| Compound | Space group | System | Method | Result |
|---|---|---|---|---|
| LaNiIrAs2(1 0 1) | P4/nmm | without spin polarization | r2SCAN | workfunction 4.41 eV |
| InGa2Al3As6 | P31m | - | r2SCAN | ρ_calc 4.59 g cm⁻³; E_hull (compound itself excluded from the hull) 14 meV atom⁻¹; cohesive energy of the solid 3.52 eV atom⁻¹ |